Simulation summary

the Zr<sub>2</sub>Co<sub>2</sub>Al(100) surface in #127 (3.4 Å film) was studied in hybrid DFT (HSE06), where its density of states within about 0.2 eV of the Fermi level equals 0.512 states/eV per atom.
Sr<sub>2</sub>NiH<sub>5</sub> in #107 was studied in SOGGA, where its density of states within about 0.2 eV of the Fermi level equals 0.243 states/eV per atom.
the CaNi<sub>2</sub>P<sub>4</sub>(100) surface in #70 (5.1 Å film) was studied in r2SCAN+rVV10, where its density of states within about 0.2 eV of the Fermi level equals 0.507 states/eV per atom.
Within DFT (LDA), the In<sub>2</sub>BiTe(001) surface in #63 (15.3 Å film) is found to have a density of states within about 0.2 eV of the Fermi level of 0.312 states/eV per atom.
Within hybrid DFT (HSE06), the CaPdAs<sub>2</sub>(001) surface in #63 (9.3 Å film) is found to have a density of states within about 0.2 eV of the Fermi level of 0.429 states/eV per atom.
the CoGe(001) surface in #62 (9.1 Å film) was studied in hybrid DFT (HSE06), where its density of states within about 0.2 eV of the Fermi level equals 0.417 states/eV per atom.
HfTiGe in #139 was studied in DFT (r2SCAN), where its density of states within about 0.2 eV of the Fermi level equals 0.841 states/eV per atom.
Within vdW-DF3-opt2, the V<sub>3</sub>SiC(001) surface in #62 (16.7 Å film) is found to have a density of states within about 0.2 eV of the Fermi level of 0.764 states/eV per atom.
Within DFT (PBEsol), the Zr<sub>4</sub>VCN<sub>4</sub>(110) surface in #107 (9.0 Å film) is found to have a density of states within about 0.2 eV of the Fermi level of 0.391 states/eV per atom and a largest spin moment on one atom of 0.595 μB.
the PdNiP(100) surface in #129 (10.7 Å film) was studied in hybrid DFT (HSE06), where its density of states within about 0.2 eV of the Fermi level equals 0.209 states/eV per atom.
HfTiAg<sub>2</sub> in #99 was studied in mTASK, where its density of states within about 0.2 eV of the Fermi level equals 0.490 states/eV per atom and its mean Fermi velocity equals 4.489 10⁵ m/s.
The (101) surface of Zr5GaSn2 in I4/mcm (12.2 Å film) was studied in r2SCAN+SOC, where its density of states within about 0.2 eV of the Fermi level equals 0.909 states/eV per atom.